In₆PAs₄Sb (No. 6) | PET-OMAD-S+D3(BJ) (machine-learned potential) | lowest zone-center optical phonon frequency (negative if imaginary) 28.75 cm⁻¹
Ge₃SSe₂ (No. 164) | DFT (LDA) | bulk modulus B0 71 GPa